Computed values

Formula & Case & Theory & Remark & Charge state with the lowest formation energy at every Fermi level in the Si$_{0.25}$Ge$_{0.75}$ gap [e] \\
\hline
Ge dangling bond (backed by two Si and one Ge) with added NH2 near the interface of SiO2 on relaxed Si0.25Ge0.75(001) & 1.4 Å into the Si0.25Ge0.75 from interface 1 & r2SCAN & one site in one model; shallow levels aren't counted; a lower structure may be missing; the passivant also bonds to other atoms; its depth differs with its charge & 0.00 \\